First-principles data

1. palladium monosilicide (space group Pnma, no. 62), 0.2 at% Pd above stoichiometry: PBEsol + transition-state theory with r2SCAN vibrations (remark: the same calculation in r2SCAN missed its lab check on diffusion in compounds; a lower path may exist) Arrhenius activation energy at 300 °C of the net-transport (not tracer) diffusivity of Pd (along a) 1.54 eV, log10 of the net-transport (not tracer) diffusivity of Pd in cm²/s at 100 °C (along a) -26.3, log10 of the net-transport (not tracer) diffusivity of Pd in cm²/s at 300 °C (along a) -19.0, log10 of the net-transport (not tracer) diffusivity of Pd in cm²/s at 400 °C (along a) -17.0
2. dipalladium silicide (space group P-62m, no. 189), 0.2 at% Pd above stoichiometry: r2SCAN + transition-state theory with r2SCAN vibrations (remark: this method missed its lab check on diffusion in compounds; may not be converged with the cell's size; the crystal distorts easily, so it may depend on the cell; a lower path may exist) Arrhenius activation energy at 300 °C of the net-transport (not tracer) diffusivity of Pd (along c) 0.72 eV, activation volume of the net-transport (not tracer) diffusivity of Pd (along c) 0.14 atomic volumes
3. PdAl (space group P213, no. 198), exactly stoichiometric: RPBE + transition-state theory with r2SCAN vibrations (remark: the same calculation in r2SCAN missed its lab check on diffusion in compounds) Arrhenius activation energy at 300 °C of the net-transport (not tracer) diffusivity of Pd 3.23 eV, log10 of the net-transport (not tracer) diffusivity of Pd in cm²/s at 100 °C -43.7, log10 of the net-transport (not tracer) diffusivity of Pd in cm²/s at 300 °C -28.5, log10 of the net-transport (not tracer) diffusivity of Pd in cm²/s at 400 °C -24.3